Simulation summary

Q: What does PBE0 give for S_{N}-Si_{Al} in AlN?
A: The E_bind for S_{N}^{•} + Si_{Al}^{•} → (S_{N}–Si_{Al})^{••} (> 0 is attractive) is -0.68 eV and the E_bind for S_{N}^{×} + Si_{Al}^{•} → (S_{N}–Si_{Al})^{•} (> 0 is attractive) is 0.43 eV.

Q: What does r²SCAN+rVV10 with HSE06 band edges give for the point defect Mg_{Ga} in wurtzite GaSb (at the chemical potential limit most favorable to the defect)?
A: The charge-state 0 formation energy (E_F at the VB maximum) is 0.60 eV and the charge-state -1 formation energy (E_F at the VB maximum) is 0.63 eV.

Task: estimate the r²SCAN+rVV10 result for the (1 0 1) face of ottemannite Sn2S3 (Sn-terminated, with half a layer of S and 2 S beneath, from the bulk band edges).
Answer: ionization potential 4.9 eV
As measured, Sn2S3 (Pnma) has an ionisation energy of 4.66 eV (single crystal, 300 K, XPS).

Q: What does DFT (r2SCAN) give for the (1 2 1) face of ordered Mg0.5Zn1.5Ga in Immm (Zn-terminated, with Zn and 2 Ga beneath)?
A: The γ_surf is 0.7 J m-2.

Q: What does hybrid DFT (HSE06) give for F on O's site next to Sr on Hf's site in HfZrO4 in Pc (an ordered alloy) (remark: the host may rearrange around F_O–Sr_Hf(+2); the host may rearrange around F_O–Sr_Hf(+1))?
A: The trap level E_t − E_v (+2/+1) is 0.56 eV and the trap depth E_c − E_t (+2/+1) is 5.02 eV.

Q: What does DFT (r2SCAN) give for the (1 1 0) face of DyMoO4Cl in C2/m (Cl-terminated, with O beneath)?
A: The outward shift δz of outer Cl atoms with respect to mid-slab is 0.55 angstrom.

Task: estimate the DFT (r2SCAN) result for B_{Be}-Li_{Be} in wurtzite BeO.
Answer: E_bind for B_{Be}^{•} + Li_{Be}^{×} → (B_{Be}–Li_{Be})^{•} (> 0 is attractive) 0.32 eV, E_bind for B_{Be}^{•} + Li_{Be}′ → (B_{Be}–Li_{Be})^{×} (> 0 is attractive) 0.84 eV and E_bind for B_{Be}′ + Li_{Be}′ → (B_{Be}–Li_{Be})′′ (> 0 is attractive) -0.21 eV

Q: What does r²SCAN with HSE06 band edges give for the point defect N_{O} in 2H-BaNiO3 in P6_3/mmc?
A: The number of unpaired electrons (q = +1) is 0.00, the number of unpaired electrons (q = 0) is 1 and the number of unpaired electrons (q = -1) is 0.00.

Task: estimate the DFT (r2SCAN) result for the (0 1 0) face of Y4GeO8 in Pnma (terminated by half a layer of O, with half a layer of Y, half a layer of Y, half a layer of O and O beneath).
Answer: occupied surface-state energy referenced to the valence band top 0.55 eV, unoccupied surface-state depth (E_c − E_ss) 0.57 eV and direction-averaged surface stress (tensile positive) 0.9 N/m

Task: estimate the DFT (r2SCAN) result for CaPd2Si2 in I4/mmm.
Answer: first-neighbor distance r(Si–Si) 2.39 angstrom, d_NN(Pd–Si) 2.45 angstrom and d_NN(Ca–Si) 3.19 angstrom

Q: What does DFT (r2SCAN) give for Fe_{Ga}-S_{O} in monoclinic Ga2O3 (remark: Fe_Ga–S_O(+5) may not be converged; Fe_Ga–S_O(+4) may not be converged; the host may rearrange around Fe_Ga–S_O(+5))?
A: The trap level E_t − E_v (+5/+4) is -0.37 eV.

Task: estimate the r²SCAN with HSE06 band edges result for interstitial S in MgS in F-43m.
Answer: number of unpaired electrons (q = +2) 0.00, number of unpaired electrons (q = +1) 1, number of unpaired electrons (q = 0) 0.00 and number of unpaired electrons (q = -2) 0.00

Task: estimate the r²SCAN with HSE06 band edges result for the point defect N_{O} in CaC2O4 in Pmna (8i site at (0.18, 0.05, 0.39), under the growth conditions most favorable for the defect).
Answer: charge-state +1 formation energy (E_F at the VB maximum) 0.67 eV, charge-state 0 formation energy (E_F at the VB maximum) 3.27 eV and charge-state -1 formation energy (E_F at the VB maximum) 6.33 eV

Q: What does DFT (r2SCAN) give for a neutral O vacancy (on the site with bonds of Al 1.75, Al 1.87, Al 1.87 Å) in Al2O3 (θ-phase, charge 0) (remark: this method missed its lab check)?
A: The formation energy relative to ½ O2(g) is 7.09 eV.

Q: What does r²SCAN+rVV10 give for Tl3IrF7 in Cm?
A: The volume per atom is 19 Å³ per atom.

Q: What does DFT (r2SCAN) give for dilute-limit As incorporation in Fe2P-type Pd2Ge (remark: it replaces Ge)?
A: The solution energy referenced to the solute chemical potential at saturation is -0.12 eV and the volume change is 1.0 Å³ per solute atom.